Simulation summary

| crystal | symmetry | case | functional | remark | orientationally averaged effective hole mass (harmonic average) [m_0] |
|---|---|---|---|---|---|
| C4H3BrN2 | #14 | external pressure of 2 GPa | HSE06+D3(BJ) | doubtful | 2.624 |
| BaAgBiS3 | P21/m | - | DFT (r2SCAN) | doubtful | 1.535 |